Co in place of one N atom 4.3 Å below the TiN(100) surface | rev-vdW-DF2 (remark: a lower state may have been missed; a lower magnetic state may have been missed) | Co z-coordinate relative to the top atoms of the clean slab (positive towards vacuum): -4.22 Å | Co displacement from the ideal lattice site: 0.08 Å | distance from the cobalt atom to its nearest titanium neighbor: 2.22 Å | Co Bader charge: -1.18 e | maximum displacement of the host atoms: 0.23 Å
GaF3(01-12) (6-fold coordinated site), ligand transfer F* + SiHCl(CH3)2 → Cl* + SiHF(CH3)2, which hands Cl to a top Ga atom (originally bonded to 6 F), 2.01 nm^2 surface supercell | transition-state theory on rev-vdW-DF2//r²SCAN+rVV10 (remark: r2SCAN+rVV10 missed its lab check on barriers; a lower path may exist) | base-10 logarithm of the forward rate per unoccupied site in s⁻¹, from the gas at 1 Torr, 150 °C: 1.3 | base-10 logarithm of the forward rate per unoccupied site in s⁻¹, from the gas at 1 Torr, 250 °C: 1.1 | base-10 logarithm of the forward rate per unoccupied site in s⁻¹, from the gas at 1 Torr, 350 °C: 1.0 | log10 of the rate coefficient in s⁻¹ for crossing the activation barrier from the adsorbed state, 150 °C: 2.3 | log10 of the rate coefficient in s⁻¹ for crossing the activation barrier from the adsorbed state, 250 °C: 4.3 | log10 of the rate coefficient in s⁻¹ for crossing the activation barrier from the adsorbed state, 350 °C: 5.6
a single Co adatom on Cu(111) with Mo in a quarter of its top layer | PBEsol (remark: not checked against measurements; a lower route may have been missed; functionals disagree on its spin; the added element's arrangement is assumed) | minimum activation energy for surface diffusion by hopping: 0.441 eV | surface exchange barrier: 0.676 eV
gas-phase dissociative electron attachment e⁻ + SeCl(OSiMe3) → SeCl⁻ + OSiMe3 | ωB97M-V//ωB97X-D3(BJ) (remark: not checked against measurements) | thermodynamic threshold (T = 0 K): 0.42 eV
intermediate of the gas-phase silylation Hf(N(CH3)2)4 + SiHCl3 → Hf(N(CH3)2)3(SiCl3) + HN(CH3)2, singlet, whose only reacting bonds are the old Hf-N and the new H-N, off the path | ωB97M-V//ωB97X-D3(BJ) (remark: not checked against measurements) | enthalpy change from the free reactants at 298 K: -45.5 kJ/mol
lone Sn adatom on stepped Rh(111) at the B step (triangular microfacet) | transition-state theory on RPBE with PBEsol's prefactor (remark: the same calculation in r2SCAN+rVV10 missed its lab check on barriers; the prefactor is assumed, and may be tenfold off) | exchange rate per path for step descent at 25 °C: 590 s⁻¹ | exchange rate per path for step descent at 100 °C: 46000 s⁻¹ | exchange rate per path for step descent at 250 °C: 6.6e+06 s⁻¹ | exchange rate per path for step descent at 400 °C: 1e+08 s⁻¹
amorphous-phase Ga2O3, Ga atom (bonded to 5 O at 1.78 to 2.31 Å), defect-free quenched configuration #5 | LAK on r²SCAN geometries (remark: such values missed their lab check; a learned potential made the glass) | ⁷¹Ga quadrupole coupling constant (C_Q): -28.0 MHz
gaseous SF5Cl, name: chloropentafluorosulfur | binary-encounter-Bethe (BEB) theory on G0W0 levels//ωB97X-D3(BJ) (remark: not checked against measurements) | total electron ionization cross section at 200 eV: 9.97 Å² | total electron ionization cross section at 500 eV: 6.50 Å² | total electron ionization cross section at 1000 eV: 4.11 Å²
amorphous 1:1:2 indium-gallium-zinc oxide, Ga atom (bonded to 4 O; 2.43 Å from the defect) at an O vacancy (charge +2; the missing O was bonded to 1 Ga and 3 Zn; nearest metals Zn at 1.7 Å, Zn at 2.4 Å, Ga at 2.4 Å, Zn at 3.0 Å and Ga at 3.3 Å) | r2SCAN (remark: not checked against measurements; a learned potential made the glass; includes a lasting rearrangement of the glass; without the cell's charged background, about 0.2 eV higher per unit of positive charge; with the core hole its sign may differ) | Ga 1s binding energy shift without final-state effects, relative to the Ga average in the defect-free film: 0.14 eV | initial-state Ga 1s core-level binding energy shift relative to the same atom in the defect-free structure: 0.33 eV
the reaction Si3H8* → SiH3SiHSiH3* + H* on Si-terminated IrSi(011) (axes b < a < c) precovered with 4.4 PF3 per nm², 1.57 nm² cell | r²SCAN+rVV10//rev-vdW-DF2 (remark: the same calculation in rev-vdW-DF2 missed its lab check on clean surfaces' barriers; an adsorbate has partly split) | reverse reaction barrier with respect to separately adsorbed products: 2.23 eV
vanadium disilicide (P6222, No. 180), carbon trapped by the silicon vacancy, carbon with 5 Si and 5 V in its coordination shell | r2SCAN (remark: rough, from a coarse k-mesh) | Ω_rel: -7.1 Å^3
rock salt tantalum carbide (Fm-3m, No. 225), Hf-on-Ta substitution | r2SCAN (remark: not checked against measurements) | isotropic elastic dipole (positive for lattice expansion): 4.8 eV